First-principles data

We ran B2GP-PLYP-D3(BJ)//ωB97X-D3(BJ) on gaseous PtF2⁺ (quartet, cation of: platinum difluoride) (remark: the doublet is spin-contaminated, so the true gap may differ much) and found that its doublet–quartet electronic energy gap (ED − EQ) is 0.33 eV.
We ran RPBE ΔSCF on r2SCAN+rVV10 geometries on a Si atom (in C2H6ClSi; bonded to 2 C and Cl, and to Rh of the surface) of reacted SiMe2Cl2 (split into C2H6ClSi (on Rh) and Cl (on Rh)) on adsorbate-free Rh(111) (surface coverage 1.01 nm⁻²) (remark: its lab check passed, but had no case like this; other products may be lower) and found that its Si 2p3/2 XPS peak position on a Fermi-referenced binding-energy scale calibrated with one measured line is 99.97 eV.
When a surface O atom (bonded to H and 2 Al, and to Zr of the adsorbate; donating an H bond to O; 1.3 Å below the adsorbate-free surface's top heavy atom) beside intact adsorbed ZrCl4 on am-Al2O3 with a surface OH concentration of 7.2 per nm² (surface coverage 0.90 nm⁻²) is calculated with r2SCAN ΔSCF on r2SCAN+rVV10 geometries (remark: its lab check passed, but had no case like this; one small patch, and a learned potential made the glass; the surface is metastable, as it has a lower form; a bond of the surface opens), the O 1s core-level binding energy (CLBE, from the surface's pre-adsorption vacuum level, aligned to one measured peak) is 537.31 eV, the EB(O 1s) − EB(substrate O 1s) is 1.28 eV, the initial-state O 1s chemical shift referenced to the substrate signal is 1.09 eV and the final-state (screening) contribution to the O 1s binding energy shift from the substrate line is 0.19 eV.
We ran PBE0-D3(BJ) on the gas-phase reaction Mo(OtBu)6 + H2O → Mo(OH)(OtBu)5 + tBuOH (remark: not checked against measurements) and found that its ΔH_rxn at 298 K is -1.4 kJ/mol and its ΔS_rxn at 298 K and 1 bar is 47 J/(mol K).
When N on O's site next to P on Si's site in α-quartz SiO2 in P3221 (charge -1, spin 1/2, about C1 symmetry, nucleus: O with 1 Si at 1.61 Å and 1 P at 1.65 Å, 1.65 Å from the atom with the most spin) is calculated with r2SCAN on HSE06 geometries (remark: this charge is never the stable one; in a test radical the isotropic part was over 25% off the all-electron value), the ¹⁷O A_iso is -49.7 MHz and the anisotropic ¹⁷O hyperfine coupling constant b (A∥ = a + 2b) is -2.09 MHz.
We ran transition-state theory on HSE06-D3(BJ)//r2SCAN+rVV10 on the reaction SiH3* + H* → SiH2* + H2(g) (elimination from an adsorbed fragment; the group's H leaves with the other site's H) at the two atoms of one dimer (Ge-SiH3 and Ge-H) on otherwise H-covered Si(001)-2×1 (2.36 nm² cell) (remark: not checked against measurements; a spin crossing wasn't calculated) and found that its log10 of the rate constant in s⁻¹ at 400 °C is -3.7, its log10 of the rate constant in s⁻¹ at 600 °C is 0.5, its log10 of the rate constant in s⁻¹ at 800 °C is 3.1 and its log10 of the rate constant in s⁻¹ at 1000 °C is 5.0.
We ran DFT-r2SCAN on missing O atom near the interface of amorphous SiO2 with amorphous InGaZnO4, atomistic model 2 (site in the amorphous SiO2 film, 1.7 Å off interface 1, CN = 2 (Si), electron chemical potential at the a-InGaZnO4 VBM, with respect to O2 molecules) (remark: one site in one model; not checked against measurements) and found that its E_f (q = 0) is 5.93 eV.
When the gas-phase dissociation ZnMe(OMe)⁺ → Zn(OMe) + CH3⁺ is calculated with ωB97M-V//ωB97X-D3(BJ) (remark: not checked against measurements), the E_diss at 0 K is 3.93 eV.
When the surface step MoF5* + Si* ⟶ MoF4* + SiF* on tetragonal MoSi2(112) terminated by Si is calculated with r2SCAN+rVV10//rev-vdW-DF2 (remark: this method puts whole depositions too far uphill; the surface itself rearranges), the reaction energy for separately adsorbed reactants and products is -0.37 eV.
We ran DFT-HSE06 on polar o-phase HfO2 with Zr on 25% of cation sites, the dopants occupying neighbouring cation planes one after another, perpendicular to the Pca2_1 c axis (no external stress, supercell composition Hf24Zr8O64) (remark: not checked against measurements) and found that its BH is 219 GPa and its Hill-averaged shear modulus is 117 GPa.
We ran r2SCAN ΔSCF on HSE06 geometries on an O atom (bonded to 2 Si at 1.63 to 1.65 Å with an angle of 121°; 3.4 Å from the defect's centre; 1.8 Å into the Si from the interface) at a Si dangling bond (backed by three Si, a model of the Pb1 centre) (charge 0; spin moment 1 μB; 1.1 Å into the Si from the interface) in a stack of Si4O5N2 on (001)-oriented Si (remark: atoms' shifts narrowly missed their lab check; one small model of the interface; the mean of any spin-split line) and found that its ΔEB(O 1s) relative to the same atom in the defect-free system is -0.06 eV.
When an O atom (bonded to 3 In and 1 Ga at 1.87 to 2.26 Å) in amorphous In-Ga mixed oxide with a molar In-to-Ga ratio of 2:1 (quenched structure 1, no defects) is calculated with r2SCAN with semicore states (remark: such values missed their lab check; a learned potential made the glass), the nuclear quadrupole coupling constant C_Q of ¹⁷O is -2.94 MHz.
We ran RPBE on rescaled rev-vdW-DF2 geometries on I in place of one Si atom 2.5 Å below the Ni/Si-terminated NiSi(111) surface (axes b < a < c) (remark: the same calculation in rev-vdW-DF2 missed its lab check on pure metals) and found that its E_sub (I from HI(g) − ½H2(g), Si to Si(s)) is 3.70 eV and its segregation energy E_seg with respect to the same type of site at a depth of 4.9 Å (negative if this site is favoured) is -0.19 eV.
When the asymmetric 105° grain boundary (-1 -7 0)/(0 0 1) in C49 ZrSi2 is calculated with DFT-r2SCAN, the largest interstitial site radius, center to nearest nucleus is 2.45 Å.
We ran ωB97X-D3(BJ) on the gas-phase oxidative-addition pathway from MoCl4 + SiH4 to MoH(SiH3)Cl4 (remark: a species has a lower, rearranged form) and found that its Hirshfeld (stockholder) charge of molybdenum in the product is 0.58 e.
We ran r2SCAN with a full core hole on an O atom (neighbours Ga at 1.86 Å (which has 4 O), Zn at 2.12 Å (4 O), In at 2.16 Å (5 O), Zn at 2.18 Å (4 O); 2.54 Å from the defect) at an O vacancy (charge +2; the missing O was bonded to 1 In, 1 Ga and 2 Zn; nearest metals In at 2.3 Å, Zn at 2.4 Å, Zn at 2.5 Å, Ga at 3.1 Å and Zn at 3.2 Å) in amorphous indium gallium zinc oxide with an atomic ratio of In:Ga:Zn = 4:1:1 (smeared by 1 eV, energy axis anchored to the peak position measured for ZnO) (remark: such values missed their lab check; a learned potential made the glass; includes a lasting rearrangement of the glass) and found that its oxygen K-edge photoabsorption onset (defined by σ reaching 0.25 Mb) is 532.07 eV, its center of gravity of the O K-edge absorption from 528 to 548 eV is 538.29 eV, its location of the 1st of 2 maxima in the O K-edge absorption cross-section is 533.9 eV and its energy of the 2nd of 2 peaks in the O K-edge XANES is 536.1 eV.
We ran DFT-r2SCAN on a C dangling bond (backed by three Si) with added H near the interface of Al2O3 on 4H-SiC(0001) (1.1 Å into the 4H-SiC from interface 2, the C face, (000-1), of 4H-SiC against Al2O3) (remark: one site in one model; shallow levels aren't counted; a lower structure may be missing) and found that its stable charge state q for all Fermi levels in the 4H-SiC gap is 0.00 e.
We ran DFT-PBEsol on atomic chlorine adsorbed on the (111) surface of cubic Ag in No. 225 (fcc-hollow Cl, 3-fold coordinated by terrace Ag in the middle of a terrace 14.1 Å across, non-reconstructed (557) slab with close-packed A-type edges (square microfacets), 8.6 Å of step per adsorbate) (remark: converged only to about 0.04 eV) and found that its change in work function (Φ − Φ_clean) is 0.14 eV.
We ran DFT-HSE06 on tetragonal (P42/nmc) ZrO2 co-doped with Al on 6.25% and Sc on 6.25% of the cation sites, with compensating vacancies on 3.12% of the O sites (stress-free, Zr28Al2Sc2O62 SQS supercell, one configuration) (remark: not checked against measurements; the tetragonal cell is distorted, and is tetragonal only on average) and found that its shortest axis of the pseudocubic unit cell is 5.070 Å, its intermediate pseudocubic lattice constant is 5.078 Å and its longest pseudocubic axis is 5.165 Å.
When H2 adsorbed on AlN(0001), with NH2 on three in four of the top Al atoms and NH3 on the rest, carrying the product of Ru(tmm)(CO)3 → Ru(tmm)(CO)2* + CO (slab cell with a surface area of 1.00 nm²) is calculated with transition-state theory on rev-vdW-DF2//r2SCAN+rVV10 (remark: not checked against measurements; the polar slab has an unscreened field; the precursor's own reaction is doubtful), the log10 of the molecular desorption rate constant in s⁻¹ at 150 °C is 12.3, the log10 of the molecular desorption rate constant in s⁻¹ at 250 °C is 12.3, the log10 of the molecular desorption rate constant in s⁻¹ at 350 °C is 12.3 and the log10 of the molecular desorption rate constant in s⁻¹ at 450 °C is 12.2.
We ran RPBE//r2SCAN+rVV10 on the reaction Al* + 3 F* + 2 SiCl4(g) → AlFCl2(g) + 2 SiFCl3(g) at the added Al atom (originally bonded to 5 F) on α-AlF3 (01-12) surface with one additional AlF3 unit on it (A = 1.92 nm² per surface cell) (remark: r2SCAN+rVV10 missed its lab check on which materials etch) and found that its ΔE_rxn per atom removed (overall reaction) is 1.29 eV.
We ran rev-vdW-DF2 on H2* on Ir(111) at an EtCp precoverage of 2.5 nm⁻² (lateral cell area: 1.61 nm²) (remark: this method missed its lab check on clean surfaces; it may split as it lands; the clean surface's cell may differ in width) and found that its shift in adsorption energy vs. the clean surface (positive if weaker) is -0.03 eV.
When a Zn atom (bonded to 5 O at 1.94 to 2.22 Å) in amorphous In-Zn mixed oxide with a molar In-to-Zn ratio of 1:3 (quenched structure 2, no defects) is calculated with r2SCAN with semicore states (remark: such values missed their lab check; a learned potential made the glass), the ⁶⁷Zn quadrupole coupling constant (C_Q) is -10.6 MHz.
We ran PBE0-D3(BJ)//ωB97X-D3(BJ) on the gas-phase dissociative ionization e⁻ + ZnCl(hmds) → Zn(hmds)⁺ + Cl + 2 e⁻ (hmds: bis(trimethylsilyl)amido) (remark: not checked against measurements) and found that its thermochemical threshold Eth(0 K) is 11.81 eV.